[DFT (r2SCAN)] MgZn3Se2TeS in Cm: bulk modulus K = 59 GPa
[PET-OMat-S (machine-learned potential)] Fe2PtNi in I4/mmm: bulk modulus K = 176 GPa
[EAM (force field)] Fe4PdPtNi10 in P2/m: bulk modulus K = 162 GPa
[EAM (force field)] Co3NiCu6 in #5: bulk modulus K = 131 GPa
[rVV10] scandium tantalate in #10: bulk modulus K = 69 GPa
[PET-OMAD-S+D3(BJ) (machine-learned potential)] Ag2CuPS4 in #82: bulk modulus K = 81 GPa
[DFT (r2SCAN)] Cu2MnSiS4 in #121: bulk modulus K = 83 GPa
[PET-OMat-S (machine-learned potential)] ordered Cd0.25Hg0.125Zn0.625S in #8: bulk modulus K = 61 GPa
[hybrid DFT (HSE06)] Ti6PdSb in Pm-3: bulk modulus K = 139 GPa
[hybrid DFT (HSE06)] SrPdAg in #74: bulk modulus K = 61 GPa
[MACE-MPA-0 (machine-learned potential)] Y3NiTe in P21/m: bulk modulus K = 52 GPa
[MACE-MPA-0 (machine-learned potential)] Cu6Se3SCl4 in #146: bulk modulus K = 38 GPa